Simulation summary

Calculations on YAg4Zn2 in I4/mmm with DFT (r2SCAN) yield a ΔE_f of -0.18 eV/atom.